compound; space group; case; functional; remark; result
amorphous 2:2:1 indium-gallium-zinc oxide; -; In atom (bonded to 5 O at 2.07 to 2.36 Å), defect-free, melt-quenched sample 2; HSE06 on r2SCAN geometries; "such values missed their lab check, which had only other elements; a learned potential made the glass"; C_Q(¹¹⁵In) 344 MHz
amorphous 4:2:3 indium-gallium-zinc oxide; -; In atom (bonded to 5 O at 2.07 to 2.17 Å), defect-free, melt-quenched sample 3; HSE06 on r2SCAN geometries; "such values missed their lab check, which had only other elements; a learned potential made the glass"; C_Q(¹¹⁵In) -270 MHz
amorphous 2:1:1 indium-gallium-zinc oxide; -; "O atom (bonded to 2 In and 1 Ga; 2.58 Å from the defect) at interstitial H (charge -1; as H on metal; nearest metals Ga at 1.8 Å, In at 2.1 Å, Zn at 2.6 Å, Zn at 2.7 Å and In at 3.0 Å)"; r2SCAN meta-GGA; "such values missed their lab check; a learned potential made the glass; usually not the lowest form at this charge"; "¹⁷O quadrupolar coupling constant C_Q 4.24 MHz; ηQ 0.51"
Li2IrIn; F-43m; r2SCAN structure; LAK; -; "G/A (ballistic) across (001) 0.663 ×10¹⁵ S/m²; G/A (ballistic) across (110) 0.641 ×10¹⁵ S/m²; G/A (ballistic) across (111) 0.636 ×10¹⁵ S/m²"
gas-phase ligand exchange Pt(CH3)2(cod) + AlCl3 → Pt(CH3)(cod)Cl + Al(CH3)Cl2; -; cod: 1,5-cyclooctadiene; ωB97X-D3(BJ); -; "transition-state entropy at 298 K and 1 bar (relative to the separated reactants, singlet path) -189.8 J/(mol K); zero-point contribution to the transition-state enthalpy (relative to the separated reactants, singlet path) 4.3 kJ/mol"
AlTiN2; No. 141; Mo_i center, atomically ordered alloy; PBEsol on r2SCAN geometries; "not checked against measurements; it pushes an atom of Al off its site"; E_sol(Mo) vs. bulk Mo 9.35 eV
ferroelectric lithium niobate; No. 161; B_Li center; DD-RSH-CAM; a less sure level; spectral width of the emission at T = 300 K (h⁺ capture, initial q = +1) 0.74 eV
reaction Al(CH2CHCH2)(N(CH3)2)2* → Al(CH2CHCH2)(N(CH3)2)* + N(CH3)2* on Al/Co-terminated CoAl(110); -; -; rev-vdW-DF2; "this method puts whole depositions too far uphill; the program warned about an electronic state"; ΔE of reaction with adsorbates at infinite separation 0.16 eV
hydroxylated m-ZrO2(-111) surface (4.5 bridging OH/nm²); -; "reaction O-[C4H12NSi]* + Hf(NMe2)4 → O-Hf(NMe2)3* + [C4H12NSi]NMe2* (Hf(NMe2)4 = tetrakis(dimethylamido)hafnium) at a full inhibitor layer of bis(dimethylamino)dimethylsilane (bound by SiMe2(NMe2)2 + H* → SiC4H12N* + C2H7N; 2.3 per nm²), supercell area 1.33 nm², p_gas = 10 Pa"; transition-state theory on r2SCAN+rVV10; "not checked against measurements; from a constrained structure, not a true saddle; the reference layer relaxed to a lower form; with estimated vibrations"; "Arrhenius parameter Ea for the rate constant from the adsorbed state at 250 °C 3.84 eV; log10(ν / s⁻¹) of the reaction out of the adsorbed state at 250 °C 7.1; log k (base 10, k in s⁻¹) for the surface reaction from the adsorbed state at 250 °C -30.0; lg of the reactive collision probability at the surface at 250 °C -44.6"
amorphous-phase InGaZnO4; -; "O atom (bonded to 2 In and 1 Zn; 3.27 Å from the defect) at an O vacancy holding two H (charge 0; as two H on metals; the missing O was bonded to 2 In and 1 Ga; nearest metals In at 2.0 Å, Ga at 2.0 Å, In at 2.9 Å, Ga at 3.6 Å and Ga at 3.9 Å)"; HSE06 on r2SCAN geometries; "such values missed their lab check; a learned potential made the glass; includes a lasting rearrangement of the glass"; ¹⁷O quadrupolar coupling constant C_Q 5.29 MHz
a-TiO2 (4.1 OH/nm²); -; "reaction O-H* + Ru(EtCp)2 → O-Ru(EtCp)* + EtCpH (Ru(EtCp)2 = bis(ethylcyclopentadienyl)ruthenium) at a full inhibitor layer of trimethoxy(propyl)silane (bound by Si(nPr)(OMe)3 + H* → SiC5H13O2* + CH4O; 2.0 per nm²), 1.46 nm² supercell"; r2SCAN+rVV10; "an unconfirmed saddle; one patch of a glass that a learned potential made"; Bader charge on the reacting O atom in the transition state -1.12 e
gas-phase reaction Mn(mmp)2 → Mn(mmp) + mmp; -; mmp: 1-methoxy-2-methyl-2-propoxo; ωB97M(2)//PBE0-D3(BJ); not checked against measurements; bond strength as the dissociation enthalpy at T = 298 K 422.4 kJ/mol